Computed values

Crystal  Case  Method  Remark  Core-level N 1s binding energy (from the vacuum level of the adsorbate-free surface, calibrated to one measured line) [eV]  Core-level N 1s binding-energy shift (relative to the substrate's own line) [eV]
bare (0001) β-Si3N4  surface N atom (bonded to Si, and to W of the adsorbate; 0.1 Å below the adsorbate-free surface's top heavy atom) beside reacted WF6 (split into F4W (on N and Si) and 2 × F (on Si)), surface coverage 0.67 nm⁻²  PBEsol ΔSCF on r2SCAN+rVV10 geometries  its lab check passed, but had no case like this; the surface is metastable, as it has a lower form; other products may be lower; less sure, as electrons probably drifted into a level that the hole pulls down  404.52  1.71